Calculated properties

triclinic Mg2B2O5
functional: r2SCAN+rVV10
shear modulus: 67 GPa
Young's modulus: 172 GPa
measured: Mg2B2O5 (phase not stated): Young's modulus = 264.6 GPa (single crystal, whisker, along its axis)

U4O9 in Pm-3m
functional: r2SCAN+U
shear modulus: 87.5 GPa
Young's modulus: 233 GPa

Rh2Pd3In6 in P4/mmm
functional: DFT (PBE)
shear modulus: 29 GPa
Young's modulus: 80 GPa

knorringite (Cr2Mg3Si3O12)
functional: r2SCAN+U
shear modulus: 68.7 GPa
Young's modulus: 181 GPa

Gd2Li2KAs3 in No. 166
functional: r2SCAN meta-GGA
shear modulus: 34 GPa
Young's modulus: 81 GPa

TiScCsO4 in No. 11
functional: r2SCAN+rVV10
shear modulus: 32 GPa
Young's modulus: 84 GPa

Ni3CoGe3Sb in No. 6
functional: r2SCAN meta-GGA
shear modulus: 52 GPa
Young's modulus: 137 GPa

Mg3SiTe in P4/nmm
functional: r2SCAN+rVV10
shear modulus: 23 GPa
Young's modulus: 55 GPa

GaCu2Se2Br in No. 119
functional: r2SCAN+rVV10
shear modulus: 23 GPa
Young's modulus: 61 GPa

TaTiB3 in No. 63
functional: DFT (PBE)
shear modulus: 231.5 GPa
Young's modulus: 540 GPa

W2RuB2 in Immm
functional: r2SCAN meta-GGA
shear modulus: 174.7 GPa
Young's modulus: 448 GPa

NbSiAs in P4/nmm
functional: DFT (PBE)
shear modulus: 101 GPa
Young's modulus: 247 GPa

Os2Ta3C3 in No. 139, spin-unpolarized
functional: r2SCAN meta-GGA
shear modulus: 204 GPa
Young's modulus: 510 GPa

Fe3Se5S in No. 31
functional: r2SCAN meta-GGA
shear modulus: 106 GPa
Young's modulus: 249 GPa

RuNiLaSi2 in No. 119
functional: r2SCAN meta-GGA
shear modulus: 78 GPa
Young's modulus: 194 GPa

FeLi2N2 in No. 72
functional: r2SCAN meta-GGA
shear modulus: 52 GPa
Young's modulus: 130 GPa

TbRhBi in P-62m
functional: r2SCAN meta-GGA
shear modulus: 44 GPa
Young's modulus: 115 GPa

NbAs in No. 109
functional: r2SCAN meta-GGA
shear modulus: 97 GPa
Young's modulus: 245 GPa

RhPd2Te2 in No. 63, spin-unpolarized
functional: r2SCAN meta-GGA
shear modulus: 29 GPa
Young's modulus: 81 GPa

Ir2Ca2Si in No. 71
functional: r2SCAN meta-GGA
shear modulus: 44 GPa
Young's modulus: 116 GPa

CdPdH in No. 123
functional: r2SCAN meta-GGA
shear modulus: 31 GPa
Young's modulus: 85 GPa

CdB2O4 in No. 15
functional: r2SCAN meta-GGA
shear modulus: 30 GPa
Young's modulus: 82 GPa

Zn12Ag3IrRh8 in No. 65
functional: r2SCAN meta-GGA
shear modulus: 74 GPa
Young's modulus: 195 GPa

BeNaBO3 in No. 14
functional: r2SCAN+rVV10
shear modulus: 46 GPa
Young's modulus: 113 GPa

Cr2PbRb2O8 in No. 166
functional: r2SCAN+rVV10
shear modulus: 20 GPa
Young's modulus: 53 GPa

AlMn2RbO6 in No. 148
functional: r2SCAN+rVV10
shear modulus: 39 GPa
Young's modulus: 100 GPa

Na2NiO2 in Immm, no spin
functional: r2SCAN meta-GGA
shear modulus: 29 GPa
Young's modulus: 79 GPa

CoMnV2B4 in No. 25
functional: r2SCAN meta-GGA
shear modulus: 187 GPa
Young's modulus: 450 GPa

LaZnGa in P63mc
functional: r2SCAN meta-GGA
shear modulus: 43.6 GPa
Young's modulus: 107 GPa

LaCo2Ni2B4 in P42
functional: DFT (PBE)
shear modulus: 68 GPa
Young's modulus: 182 GPa

BiSrI in No. 129
functional: r2SCAN meta-GGA
shear modulus: 19 GPa
Young's modulus: 48 GPa

W5Ta3B7 in No. 38
functional: r2SCAN meta-GGA
shear modulus: 221 GPa
Young's modulus: 541 GPa